Simulation summary

| compound | symmetry | system | method | remark | result |
|---|---|---|---|---|---|
| rhodium aluminide (RhAl) | Pm-3m, cubic | Nb in solid solution, rich limits from the elemental reference phases or the onset of spontaneous vacancy formation, neglecting secondary compound phases | optB86b-vdW on r²SCAN geometries | the same calculation in r2SCAN missed its lab check | equilibrium activation energy Q for diffusion via Al vacancies in the Rh-rich limit, measured from its lowest-energy site 2.72 eV; Q (V_Al mechanism, equilibrium, Al-rich, from the most stable site) 5.29 eV |
| ScAl | Pm-3m | dissolved Cu, rich limits set by the pure elements or spontaneous vacancies, ignoring other compounds | RPBE on r²SCAN geometries | the same calculation in r2SCAN missed its lab check; this route is in doubt | equilibrium activation energy Q for diffusion via Al vacancies in the Sc-rich limit, measured from its lowest-energy site 2.81 eV; Q (V_Al mechanism, equilibrium, Al-rich, from the most stable site) 4.12 eV |
| Ru2Al3 | I4/mmm | dissolved Ir, rich limits set by the pure elements or spontaneous vacancies, ignoring other compounds | r²SCAN | this method missed its lab check; this route is in doubt | equilibrium activation energy Q for diffusion via Al vacancies in the Ru-rich limit, measured from its lowest-energy site 4.22 eV; Q (V_Al mechanism, equilibrium, Al-rich, from the most stable site) 8.69 eV |
| niobium trialuminide (NbAl3) | I4/mmm, tetragonal | Rh in solid solution, rich limits from the elemental reference phases or the onset of spontaneous vacancy formation, neglecting secondary compound phases | PBEsol on r²SCAN geometries | the same calculation in r2SCAN missed its lab check | equilibrium activation energy Q for diffusion via Al vacancies in the Nb-rich limit, measured from its lowest-energy site 3.70 eV; Q (V_Al mechanism, equilibrium, Al-rich, from the most stable site) 5.84 eV |
| copper dialuminide (CuAl2) | I4/mcm, tetragonal | Sc in solid solution, rich limits from the elemental reference phases or the onset of spontaneous vacancy formation, neglecting secondary compound phases | optB86b-vdW on r²SCAN geometries | the same calculation in r2SCAN missed its lab check; this route is in doubt | equilibrium activation energy Q for diffusion via Al vacancies in the Cu-rich limit, measured from its lowest-energy site 1.66 eV; Q (V_Al mechanism, equilibrium, Al-rich, from the most stable site) 1.90 eV |
| platinum dialuminide (PtAl2) | Fm-3m, cubic | Zr in solid solution, rich limits from the elemental reference phases or the onset of spontaneous vacancy formation, neglecting secondary compound phases | RPBE on r²SCAN geometries | the same calculation in r2SCAN missed its lab check | equilibrium activation energy Q for diffusion via Al vacancies in the Pt-rich limit, measured from its lowest-energy site 1.55 eV; Q (V_Al mechanism, equilibrium, Al-rich, from the most stable site) 2.87 eV |